Computed values

cristobalite-type boron arsenate (I-4) by derived from r2SCAN and from AFQMC on cohesion (with the RPA's size correction) → cohesive energy per unit volume (AFQMC) 0.458 eV/Å³